Q: What does transition-state theory on optB88-vdW//r2SCAN+rVV10 give for the reaction Ru(EtCp)* + H2 → RuH* + EtCpH on AlN(0001), with NH2 on three in four of the top Al atoms and NH3 on the rest, carrying the product of N-H* + Ru(EtCp)(dmpd) → N-Ru(EtCp)* + Hdmpd (1.00 nm² cell, gas at 10 Pa) (remark: not checked against measurements; a lower path may exist; a structure isn't fully relaxed; the polar slab has an unscreened field; the precursor's own reaction is doubtful; the product can fall back, so it assumes a further step that takes 1 s; the saddle covers only part of the step; the saddle may be that of another motion)?
A: The log₁₀ of the net reaction rate per surface site (s⁻¹) at 150 °C, side reactions ignored is -22.5, the log₁₀ of the net reaction rate per surface site (s⁻¹) at 250 °C, side reactions ignored is -20.2, the log₁₀ of the net reaction rate per surface site (s⁻¹) at 350 °C, side reactions ignored is -17.9 and the log₁₀ of the net reaction rate per surface site (s⁻¹) at 450 °C, side reactions ignored is -14.5.